DFT-r2SCAN run on N3 Nb4 (space group I4/mmm), solute Ca atoms, chemical-potential range limited by precipitation of the pure elements or by vacancies forming spontaneously, without other compounds as competing phases (remark: this method missed its lab check) finished: Q (V_Nb mechanism, equilibrium, Nb-rich, from the most stable site) = 5.10 eV, N-rich equilibrium activation enthalpy of diffusion via V_Nb, with its most stable site as the zero of energy = 3.47 eV